Computed values

At the r2SCAN ΔSCF on r2SCAN+rVV10 geometries level, a surface Al atom (bonded to F and 2 O, and to F of the adsorbate; 1.0 Å below the adsorbate-free surface's top heavy atom) beside intact adsorbed SiF4 on amorphous Al2O3 with 7.2 F per nm² (coverage 0.90 per nm²) (remark: its lab check passed, but had no case like this; one small patch, and a learned potential made the glass; the surface is metastable, as it has a lower form; its calibration, in a metal, may not carry over; at best metastable, as a reacted form is lower; a bond of the surface opens) shows an Al 2p3/2 BE (vs. E_vac of the adsorbate-free surface, one-point calibration to experiment) of 81.47 eV.